First-principles data

crystal	system	functional	distance from Ti to its nearest bonded N neighbour [Å]	length of the longest titanium–nitrogen bond [Å]	surface–adsorbate Ti–Cl bond length [Å]
bare, unpassivated (100) TiN	surface Ti atom (bonded to 5 N, and to Cl of the adsorbate; 0.1 Å above the adsorbate-free surface's top heavy atom) beside adsorbed atomic Cl, coverage = 0.86/nm2	r2SCAN+rVV10	2.13	2.19	2.35